Computed values

carborundum (SiC) [P2₁]
functional: DFT (r2SCAN)
density ρ: 3.15 g cm⁻³
formation energy with respect to competing phases: 66 meV per atom
E_coh: 6.37 eV atom⁻¹
experiment: SiC (phase not stated): density = 3.2 g/cm³ (fiber), cohesive energy = 294.9 kcal/mol, or 6.394 eV per atom

MoSe₄ (molybdenum selenide) [P4/mcc]
functional: r²SCAN+rVV10
density ρ: 6.15 g cm⁻³
formation energy with respect to competing phases: 182 meV per atom
E_coh: 3.61 eV atom⁻¹
N(E_F): 0.25 per eV per atom